[r2SCAN] PdAgAu4 (space group C2/m) (remark: elastically unstable): elastic constant C44 = 17.9 GPa, elastic constant C55 = 36.0 GPa, elastic constant C66 = 30.4 GPa, elastic constant C15 = -11.1 GPa, elastic constant C25 = 32.4 GPa, elastic constant C35 = -2.6 GPa
[r2SCAN] Ti5Ir6Cu (space group Immm): ρλ along the worst axis = 52.1 ×10⁻¹⁶ Ω m²
[r2SCAN] Y4SiCBi (space group Cmcm): nearest-neighbour bond length d(Y–C) = 2.38 Å, nearest-neighbour bond length d(Y–Si) = 3.05 Å, nearest-neighbour bond length d(Y–Bi) = 3.09 Å
[r²SCAN+rVV10] As2TeSeI2 (space group Pm): E_f = -0.14 eV per atom
[r2SCAN] Al3TiN4 (space group Pm-3m): real part of the dielectric function at 633 nm = 0.61, Im(ε) at 633 nm = 0.28
[r²SCAN+rVV10] KCrO3(IO3) (space group P2_1/c): average Bader volume of K = 18.5 Å3, average Bader volume of Cr = 7.3 Å3, average Bader volume of I = 16.2 Å3, average Bader volume of O = 15.9 Å3
[r²SCAN+rVV10 shifted to the HSE06 gap] C3H5F5O2S (space group P2_1/c): n(589 nm) at 56° from the a axis = 1.48, b-axis refractive index at 589 nm = 1.55, 589 nm refractive index for polarization 32° off the c-axis = 1.56
[r2SCAN] Hf2Ni9Al (space group P4/mmm): nearest-neighbour bond length d(Ni–Al) = 2.48 Å, nearest-neighbour Ni–Ni distance = 2.48 Å, nearest-neighbour bond length d(Hf–Ni) = 2.59 Å